At the r2SCAN level, Au3Sc4Ge [R-3m, rhombohedral] shows a universal anisotropy index of 1.3.
According to r2SCAN, Os4Sr7O19 [C2/m, monoclinic] has a universal anisotropy index of 0.26.
At the r2SCAN level, MnGe2 [C2/m, monoclinic] shows a universal anisotropy index of 3.1.
According to r2SCAN, AuPtPd2Ba8 [P2/m, monoclinic] has a universal anisotropy index of 0.55.